Calculated properties

According to binary-encounter-Bethe (BEB) theory on Hartree-Fock orbitals with an ωB97M-V threshold, gaseous GaMe(NMe2)2 (name: bis(dimethylamido)(methyl)gallium) (remark: not checked against measurements) has a total electron ionization (EI) cross-section maximum of 21.4 Å² and a position of the maximum in the electron ionisation cross-section of 76 eV.